DFT results

Q: What does TASK on r2SCAN+rVV10 geometries give for 2H-WSe2 (P63/mmc) with Sb on 1% of the Se sites (3.2×10²⁰ cm⁻³) (bulk layered crystal, periodic array of neutral dopants, at the undoped r2SCAN+rVV10 lattice, no spin-orbit coupling) (remark: not checked against measurements; the sampled k-points may miss some valleys)?
A: The depth of the Fermi level below the VBM (pristine host, same hole density, compensating jellium) is 0.210 eV.